DFT results

An ordered monolayer of the thiol C10H5F17S (R-SH → RS* + H*, R = 1H,1H,2H,2H-perfluorodecyl, H* on a surface anion) on bare AlN(101̄0) surface (3.24 molecules/nm², 1 per cell) was studied in BEEF-vdW on rev-vdW-DF2 geometries (remark: not checked against measurements), where its reaction energy per molecule relative to the uncoated surface and gas-phase molecules (negative = favorable) equals -3.76 eV.
An ordered monolayer of the phosphonic acid C6H7O3P (R-PO(OH)2 → RPO3H* + H*, R = phenyl, H* on a surface anion) on bare rutile GeO2(110) (3.74 molecules per nm², 2 per cell) was studied in BEEF-vdW on rev-vdW-DF2 geometries (remark: not checked against measurements; sensitive to the slab's thickness; a proton has passed between the heads, so the equation gives their average form), where its reaction energy per molecule relative to the uncoated surface and gas-phase molecules (negative = favorable) equals -2.05 eV.
An ordered monolayer of the phosphonic acid C18H39O3P (R-PO(OH)2 → RPO3H* + H*, R = octadecyl, H* on a surface anion) on bare GaN(10-10) (4.06 molecules per nm², 2 per cell) was studied in r2SCAN+rVV10 on rev-vdW-DF2 geometries (remark: not checked against measurements; protons moved, so the layer isn't quite the equation's product), where its reaction energy per molecule relative to the uncoated surface and gas-phase molecules (negative = favorable) equals -6.01 eV.
Within BEEF-vdW on rev-vdW-DF2 geometries, an ordered monolayer of the thiol C8H18S (R-SH → RS* + H*, R = octyl, H* on a surface anion) on bare tetragonal SrTiO3(001), SrO-ended (4.95 molecules/nm², 3 per cell) (remark: not checked against measurements; protons moved, so the layer isn't quite the equation's product) is found to have a reaction energy per molecule relative to the uncoated surface and gas-phase molecules (negative = favorable) of -1.40 eV.
Within optB88-vdW on rev-vdW-DF2 geometries, an ordered monolayer of the carboxylic acid C12H24O3 (R-COOH → RCOO* + ½ H2, R = 11-hydroxyundecyl) on bare Rh(111) (5.36 molecules per nm², 1 per cell) (remark: not checked against measurements) is found to have a reaction energy per molecule relative to the uncoated surface and gas-phase molecules (negative = favorable) of -2.20 eV.
Within rev-vdW-DF2, an ordered monolayer of the phosphonic acid C8H19O3P (R-PO(OH)2 → RPO3H* + ½ H2, R = octyl) on clean Pt(111) (5 molecules/nm², 1 per cell) (remark: not checked against measurements; includes a rearrangement of the surface) is found to have a reaction energy per molecule relative to the uncoated surface and gas-phase molecules (negative = favorable) of -1.39 eV and a ΔE_rxn per unit area (vs uncoated surface + gas, negative if exothermic) of -6.9 eV/nm².
Within rev-vdW-DF2, an ordered monolayer of the alkyne C10H18 (R-C≡CH → RCC* + ½ H2, R = octyl) on clean Ir(111) (3.93 molecules/nm², 1 per cell) (remark: not checked against measurements; a thicker slab probably binds a little more strongly) is found to have a reaction energy per molecule relative to the uncoated surface and gas-phase molecules (negative = favorable) of -2.30 eV and a ΔE_rxn per unit area (vs uncoated surface + gas, negative if exothermic) of -9.0 eV/nm².
An ordered monolayer of the amine C8H19N (R-NH2 → RNH2*, R = octyl) on clean Ti(0001) (4.49 molecules/nm², 1 per cell) was studied in optB88-vdW on rev-vdW-DF2 geometries (remark: not checked against measurements; r2SCAN+rVV10's magnetism here may be an artefact; without spin, though the layer may be magnetic), where its reaction energy per molecule relative to the uncoated surface and gas-phase molecules (negative = favorable) equals -1.97 eV.
Within r2SCAN+rVV10 on rev-vdW-DF2 geometries, an ordered monolayer of the phosphonic acid C7H9O3P (R-PO(OH)2 → RPO3H* + H*, R = benzyl, H* on a surface anion) on bare monoclinic WO3(001) (3.69 molecules per nm², 2 per cell) (remark: not checked against measurements; protons moved, so the layer isn't quite the equation's product) is found to have a reaction energy per molecule relative to the uncoated surface and gas-phase molecules (negative = favorable) of -2.50 eV.
Within BEEF-vdW on rev-vdW-DF2 geometries, an ordered monolayer of the alcohol C12H26O (R-OH → RO* + ½ H2, R = dodecyl) on clean Ag(111) (4.63 molecules/nm², 1 per cell) (remark: not checked against measurements) is found to have a reaction energy per molecule relative to the uncoated surface and gas-phase molecules (negative = favorable) of -0.27 eV and a bare-surface work function Φ0 of 4.65 eV.
An ordered monolayer of the phosphonic acid C18H39O3P (R-PO(OH)2 → RPO3H* + H*, R = octadecyl, H* on a surface anion) on adsorbate-free rutile-type TiO₂(110) (3.49 molecules/nm², 2 per cell) was studied in r2SCAN+rVV10 on rev-vdW-DF2 geometries (remark: not checked against measurements; sensitive to the slab's thickness; protons moved, so the layer isn't quite the equation's product), where its reaction energy per molecule relative to the uncoated surface and gas-phase molecules (negative = favorable) equals -4.09 eV.
An ordered monolayer of the phosphonic acid C11H25O3P (R-PO(OH)2 → RPO3H* + H*, R = undecyl, H* on a surface anion) on clean wurtzite ZnO(101̄0) slab (3.98 molecules/nm², 2 per cell) was studied in rev-vdW-DF2 (remark: not checked against measurements; a proton has passed between the heads, so the equation gives their average form), where its reaction energy per molecule relative to the uncoated surface and gas-phase molecules (negative = favorable) equals -3.68 eV and its ΔE_rxn per unit area (vs uncoated surface + gas, negative if exothermic) equals -14.7 eV/nm².
Within optB88-vdW on rev-vdW-DF2 geometries, an ordered monolayer of the carboxylic acid C5H10O2 (R-COOH → RCOO* + H*, R = butyl, H* on a surface anion) on bare rutile SnO2(110) (3.11 molecules per nm², 2 per cell) (remark: not checked against measurements; sensitive to the slab's thickness) is found to have a reaction energy per molecule relative to the uncoated surface and gas-phase molecules (negative = favorable) of -2.88 eV.
Within r2SCAN+rVV10 on rev-vdW-DF2 geometries, an ordered monolayer of the phosphonic acid C12H27O3P (R-PO(OH)2 → RPO3H* + ½ H2, R = dodecyl) on clean Cu(110) (4.46 molecules/nm², 2 per cell) (remark: not checked against measurements; a thicker slab binds a little more weakly) is found to have a reaction energy per molecule relative to the uncoated surface and gas-phase molecules (negative = favorable) of -3.34 eV.
An ordered monolayer of the carboxylic acid C13H23F3O2 (R-COOH → RCOO* + ½ H2, R = 12,12,12-trifluorododecyl) on clean Ni(111) (3.85 molecules/nm², 1 per cell) was studied in rev-vdW-DF2 (remark: not checked against measurements), where its reaction energy per molecule relative to the uncoated surface and gas-phase molecules (negative = favorable) equals -1.76 eV, its ΔE_rxn per unit area (vs uncoated surface + gas, negative if exothermic) equals -6.8 eV/nm² and its bare-surface work function Φ0 equals 5.37 eV.
An ordered monolayer of the sulfonic acid C18H38O3S (R-SO3H → RSO3* + ½ H2, R = octadecyl) on clean Au(111) (3.43 molecules/nm², 1 per cell) was studied in r2SCAN+rVV10 on rev-vdW-DF2 geometries (remark: not checked against measurements; without the herringbone reconstruction), where its reaction energy per molecule relative to the uncoated surface and gas-phase molecules (negative = favorable) equals -1.60 eV and its bare-surface work function Φ0 equals 5.26 eV.
An ordered monolayer of the thiol C4H10S (R-SH → RS* + ½ H2, R = butyl) on clean Al(111) (4.84 molecules/nm², 1 per cell) was studied in optB88-vdW on rev-vdW-DF2 geometries (remark: not checked against measurements; a thicker slab binds a little more weakly), where its reaction energy per molecule relative to the uncoated surface and gas-phase molecules (negative = favorable) equals -1.57 eV.
An ordered monolayer of the alcohol C18H38O (R-OH → RO* + ½ H2, R = octadecyl) on bare TiN(100) (3.74 molecules per nm², 1 per cell) was studied in optB88-vdW on rev-vdW-DF2 geometries (remark: not checked against measurements), where its reaction energy per molecule relative to the uncoated surface and gas-phase molecules (negative = favorable) equals -3.49 eV.